| compound | system | functional | remark | Al-H separation at the saddle point (bond formed in the reaction) [Å] | length of the shortest of 3 scissile Al-H bonds in the transition-state geometry [Å] | Al–H separation at the saddle point (longest of 3 bonds broken in the reaction) [Å] | ν_imag of the transition state (lower bound) [1/cm] |
|---|---|---|---|---|---|---|---|
| Al(111) with a terrace H density of 0.9 per nm² | etch step *Al + *H → AlH(g) (the Al is an adatom, and takes H from the terrace), 1.10 nm² cell | r2SCAN+rVV10 | the saddle may be that of another motion | 3.59 | 1.66 | 2.86 | 393 |